DFT results

According to PBE, trigonal SiC3O8 [P3m1] has a hole effective mass mh* harmonically averaged over directions of 1.478 m_e.
According to WC, half-Heusler HfNiSi has a hole effective mass mh* harmonically averaged over directions of 0.723 m_e.
In experiments on unstrained Cu2O (Pn-3m), the hole mass is 0.7 m_e. According to PBE+D3(BJ), cuprite cuprous oxide (shear strain of +1.5% between the [001] and [110] directions) has a hole effective mass mh* harmonically averaged over directions of 0.427 m_e.
At the LDA level, LuNbO4 [P-4m2] shows a hole effective mass mh* harmonically averaged over directions of 1.480 m_e.